Q: What does PET-OMat-S (machine-learned potential) give for tetragonal CaCuFeGe₂ (I4̄m2) (remark: not the ground state)?
A: The elastic constant C44 is 47.02 GPa, the Poisson's ratio (Hill average) is 0.284, the longitudinal speed of sound in a polycrystal is 4.881 km/s, the transverse speed of sound in a polycrystal is 2.681 km/s and the elastic Debye temperature is 342.5 K.

Task: estimate the GGA-PBEsol result for monoclinic K₂Na₃Br₅ (C2/m).
Answer: formation energy -1.72 eV per atom

Task: estimate the r²SCAN result for rhombohedral LiNi₅ (R32).
Answer: density of states within about 0.2 eV of the Fermi level 1.107 states/eV per atom, spin polarisation near the Fermi level -74.72 %, largest spin moment on one atom 0.691 μB and energy relative to the P-62m structure -12.18 meV/atom

Task: estimate the SevenNet-l3i5 (machine-learned potential) result for tetragonal YAlO₂S (P4mm) (-1.2% biaxial strain in the (001) plane).
Answer: volume 14.5 Å³ per atom

Task: estimate the HSE result for FeS2I (C2/m) (+4.5% biaxial strain in the (001) plane).
Answer: net magnetic moment 0.00 μB per atom

Task: estimate the GGA-PBEsol result for hexagonal Li₃PdGa₂Al₃ (P6̄2m).
Answer: bulk modulus 71 GPa

Task: estimate the r²SCAN result for tetragonal CuCdGe₂As₄ (I4̄) (-1.2% biaxial strain in the (001) plane).
Answer: lattice constant a 5.694 Å, lattice constant c 11.37 Å, density 5.595 g/cm³, mean distance to the nearest neighbour 2.413 Å, shortest distance from Ge to its first shell of neighbours 2.445 Å and longest distance from Ge to its first shell of neighbours 2.460 Å

Task: estimate the rSCAN result for trigonal YGeTaO₆ (P3̄1m) (remark: doubtful: it includes the strain energy of another functional's geometry).
Answer: energy relative to the P-31c order 17.82 meV/atom